First-principles data

Crystal	System	Method	Remark	Core-level P 2p3/2 binding-energy shift (relative to P bonded to 3 O and C in gaseous BuPO3H2) [eV]	Initial-state part of the P 2p3/2 shift (relative to P bonded to 3 O and C in gaseous BuPO3H2) [eV]	Final-state (screening) part of the P 2p3/2 shift (relative to P bonded to 3 O and C in gaseous BuPO3H2) [eV]
amorphous Al2O3 with 7.2 OH per nm²	P atom (bonded to 3 O and C) of intact adsorbed BuPO3H2, coverage 0.45 per nm²	r2SCAN ΔSCF on r2SCAN+rVV10 geometries	not checked against measurements; one small patch, and a learned potential made the glass; the surface is metastable, as it has a lower form	-0.06	0.87	-0.93